- ordered Mg₀.₅Zn₀.₅O (No. 26), (010) slab, 11.2 Å film: DFT-LDA electron affinity (EA) 3.51 eV
- Mg₆SiGe₂ (No. 71), (001) slab, 13.5 Å film: DFT (PBEsol) electron affinity (EA) 3.59 eV
- PbCa₂F₆ (No. 164), (10-10) slab, 10.3 Å film: PBEsol+D3(BJ) electron affinity (EA) 1.83 eV
- maslovite (PtBiTe), (001) slab, 6.8 Å film: DFT (PBE) electron affinity (EA) 4.32 eV
- ordered Hf₀.₅Zr₀.₅S₂ (No. 11), (010) slab, 7.5 Å film: HSE06 hybrid DFT electron affinity (EA) 4.06 eV
- ordered In₀.₅Ga₀.₅As, (100)-oriented film, about 12 Å thick ({11-20} on the underlying hexagonal axes), with Sb for the outermost As: r2SCAN meta-GGA electron affinity (EA) 3.78 eV
- lead monoselenide, free-standing 2D crystal: DFT (PBE) electron affinity (EA) 3.22 eV
- ordered Ga₀.₅Al₀.₅As (No. 8), (010) slab, 10.1 Å film: HSE06@PBE electron affinity (EA) 4.15 eV